According to r²SCAN, the (11-2) surface of Lu5Ru2O12 (C2/m) (ending in O over RuO4) has a local magnetic moment of the topmost Ru atoms of 0.90 Bohr magnetons.
At the r²SCAN level, a (101)-oriented surface of Cu2SrO3 (Cmmm, no. 65) (Cu2SrO3 termination above Cu2SrO3) shows a local magnetic moment of the topmost Cu atoms of 0.31 Bohr magnetons.
According to r²SCAN, the (105) surface of Mn4CoAl5 (P4/mmm) (ending in Mn4CoAl5 over Mn4CoAl5) has a local magnetic moment of the topmost Mn atoms of 3.70 Bohr magnetons and a local magnetic moment of the topmost Co atoms of 1.02 Bohr magnetons.
At the r²SCAN level, a (111)-oriented surface of double perovskite RhMgLa2O6 (4 O termination above O) shows a local magnetic moment of the topmost Rh atoms of 0.52 Bohr magnetons.
At the r²SCAN level, a (100)-oriented surface of perovskite IrCaO3 (2 O termination above Ca) shows a local magnetic moment of the topmost Ir atoms of 0.42 Bohr magnetons.
At the r²SCAN level, a (31-1)-oriented surface of SnVNi2 (C2/m, no. 12) (SnVNi2 termination above SnVNi2) shows a local magnetic moment of the topmost V atoms of 2.00 Bohr magnetons.
At the r²SCAN level, a (10-11)-oriented surface of C14 Zn2Ti (half a plane of Zn termination above 2 Zn) shows a local magnetic moment of the topmost Ti atoms of 1.17 Bohr magnetons.
At the r²SCAN level, a (01-12)-oriented surface of Ni3O8 (R-3, no. 148) (half a plane of NiO2 termination above O) shows a local magnetic moment of the topmost Ni atoms of 0.59 Bohr magnetons.
According to r²SCAN, the (0001) surface of Tm6ReO12 (R-3) (ending in 3 O over 3 O and 3 Tm) (remark: 4f moments left out) has a local magnetic moment of the topmost Re atoms of 0.10 Bohr magnetons.
At the r²SCAN level, a (011)-oriented surface of β-V2Cu2O7 (O termination above O and 3 O) shows a local magnetic moment of the topmost Cu atoms of 0.59 Bohr magnetons.
At the r2SCAN+U level, a (10-1)-oriented surface of AgMo3O14P2 (P21/m, no. 11) (Ag (out of AgMo) termination above 2 O, Mo, O, O, O, O, Mo (out of AgMo) and P) shows a local magnetic moment of the topmost Mo atoms of 0.00 Bohr magnetons.
At the r2SCAN+U level, a (011)-oriented surface of beta-RbMnCl3·2H2O (Rb termination above Cl) shows a local magnetic moment of the topmost Mn atoms of 4.20 Bohr magnetons.
At the r²SCAN level, a (101)-oriented surface of AlY5 (P4/mmm, no. 123) (Y termination above Y and YAl) shows a local magnetic moment of the topmost Y atoms of 0.02 Bohr magnetons.
At the r2SCAN+U level, a (10-14)-oriented surface of 9R-MnBaO3 (half a plane of O termination above Mn) shows a local magnetic moment of the topmost Mn atoms of 2.28 Bohr magnetons.
According to r²SCAN, the (100) surface of AlTi2O5 (Cmcm) (ending in AlTi2O5 over AlTi2O5) has a local magnetic moment of the topmost Ti atoms of 0.33 Bohr magnetons.
At the r²SCAN level, a (110)-oriented surface of Cu2SrBaO4 (Amm2, no. 38) (Cu2SrBaO4 termination above Cu2SrBaO4) shows a local magnetic moment of the topmost Cu atoms of 0.15 Bohr magnetons.